DFT results

Compound & Symmetry & Theory & Result \\
\hline
FrCuS & Cmcm & r2SCAN+rVV10 & m*$_{DOS}$ (electrons) 0.59 mₑ; effective density of states in the conduction band at 300 K 1.1e+19 cm⁻³; energy separation to the next conduction band 0.06 eV; m$_{h}$ 0.70 mₑ; density of states effective mass of holes 2.0 mₑ; effective density of states in the valence band at 300 K 7e+19 cm⁻³ \\
monoclinic Ac1 Ca1 N4 Tc1 & P2$_1$/m & DFT-r2SCAN & m*$_{DOS}$ (electrons) 1.6 mₑ; effective density of states in the conduction band at 300 K 5e+19 cm⁻³; energy separation to the next conduction band 0.71 eV; m$_{h}$ 2.0 mₑ; density of states effective mass of holes 4.3 mₑ; effective density of states in the valence band at 300 K 2.2e+20 cm⁻³ \\
C$_{26}$H$_{34}$N$_{4}$O$_{6}$S$_{2}$ & P-1, No. 2 & r2SCAN+rVV10 & m*$_{DOS}$ (electrons) 9.8 mₑ; effective density of states in the conduction band at 300 K 7.6e+20 cm⁻³; energy separation to the next conduction band 0.00 eV; m$_{h}$ 7.0 mₑ; density of states effective mass of holes 8.3 mₑ; effective density of states in the valence band at 300 K 6e+20 cm⁻³ \\
ScCaF$_{5}$ & C2/c, No. 15 & DFT-r2SCAN & m*$_{DOS}$ (electrons) 24 mₑ; effective density of states in the conduction band at 300 K 3e+21 cm⁻³; energy separation to the next conduction band 0.00 eV; m$_{h}$ 7.7 mₑ; density of states effective mass of holes 7.2 mₑ; effective density of states in the valence band at 300 K 4.9e+20 cm⁻³ \\
EuFrBr$_{3}$ & Cmcm, No. 63 & r2SCAN+rVV10 & m*$_{DOS}$ (electrons) 0.55 mₑ; effective density of states in the conduction band at 300 K 1e+19 cm⁻³; ΔE to next CB (same spin) 0.02 eV; energy of the opposite-spin conduction band minimum above the CBM 0.29 eV; m$_{h}$ 35 mₑ; density of states effective mass of holes 25 mₑ \\
UPb$_{2}$K$_{3}$Se$_{6}$ & C2/m, No. 12 & r2SCAN+rVV10 & m*$_{DOS}$ (electrons) 9.0 mₑ; effective density of states in the conduction band at 300 K 6.7e+20 cm⁻³; ΔE to next CB (same spin) 0.00 eV; m$_{h}$ 1.1 mₑ; density of states effective mass of holes 2.8 mₑ; effective density of states in the valence band at 300 K 1.2e+20 cm⁻³ \\
Na$_{5}$GeP$_{3}$ & P2$_{1}$/c, No. 14 & DFT-r2SCAN & m*$_{DOS}$ (electrons) 3.1 mₑ; effective density of states in the conduction band at 300 K 1.4e+20 cm⁻³; energy separation to the next conduction band 0.00 eV; m$_{h}$ 2.2 mₑ; density of states effective mass of holes 3.7 mₑ; effective density of states in the valence band at 300 K 1.8e+20 cm⁻³ \\
monoclinic Br2 Eu1 H6 N2 & C2/m & r2SCAN+rVV10 & m*$_{DOS}$ (electrons) 0.25 mₑ; effective density of states in the conduction band at 300 K 3.1e+18 cm⁻³; ΔE to next CB (same spin) 0.52 eV; energy of the opposite-spin conduction band minimum above the CBM 0.14 eV; density of states effective mass of holes 27 mₑ; effective density of states in the valence band at 300 K 3.6e+21 cm⁻³ \\